Calculated properties

When Al₃Cu₂Rh (No. 123) is calculated with r²SCAN, the mass per unit volume is 6.598 g/cm^3, the average nearest-neighbour interatomic distance is 2.564 Å, the unit-cell edge length a is 2.991 Å, the unit-cell parameter c is 8.750 Å and the mean distance between the copper site and the 8 closest atoms is 2.570 Å.
We ran r²SCAN on Zn₆SSe₅ (No. 156) and found that its mass per unit volume is 5.103 g/cm^3, its average nearest-neighbour interatomic distance is 2.421 Å, its unit-cell edge length a is 3.968 Å, its unit-cell parameter c is 19.55 Å and its mean distance between the zinc site and the 4 closest atoms is 2.435 Å.
When HfRh2Al (Fm-3m) is calculated with r²SCAN, the mass per unit volume is 11.13 g/cm^3, the average nearest-neighbour interatomic distance is 2.711 Å, the unit-cell edge length a is 6.262 Å and the mean distance between the hafnium site and the 8 closest atoms is 2.711 Å.
We ran GGA-PBEsol on Pb₅S₄Te (No. 119) and found that its mass per unit volume is 5.807 g/cm^3, its average nearest-neighbour interatomic distance is 2.859 Å, its unit-cell edge length a is 4.762 Å, its unit-cell parameter c is 32.59 Å and its mean distance between the lead site and the 4 closest atoms is 2.889 Å.
When Ag5Pb (R32) is calculated with GGA-PBEsol, the mass per unit volume is 11.32 g/cm^3, the average nearest-neighbour interatomic distance is 2.908 Å, the unit-cell edge length a is 5.130 Å, the unit-cell parameter c is 14.41 Å and the mean distance between the silver site and the 12 closest atoms is 2.954 Å.
When SnPtMg₂ (No. 194) is calculated with r²SCAN, the mass per unit volume is 7.721 g/cm^3, the average nearest-neighbour interatomic distance is 2.712 Å, the unit-cell edge length a is 4.611 Å, the unit-cell parameter c is 8.466 Å and the mean distance between the tin site and the 3 closest atoms is 2.662 Å.
When AgLa₂C (No. 166) is calculated with r²SCAN, the mass per unit volume is 6.641 g/cm^3, the average nearest-neighbour interatomic distance is 2.813 Å, the unit-cell edge length a is 3.812 Å, the unit-cell parameter c is 23.71 Å and the mean distance between the lanthanum site and the 3 closest atoms is 2.644 Å.
We ran r²SCAN on Au₄K₂Rb₄BrCl (No. 44) and found that its mass per unit volume is 5.598 g/cm^3, its average nearest-neighbour interatomic distance is 3.449 Å, its unit-cell edge length a is 5.666 Å, its b lattice parameter is 5.689 Å, its unit-cell parameter c is 24.36 Å and its mean Rb–neighbor distance (8 nearest neighbors) is 3.499 Å.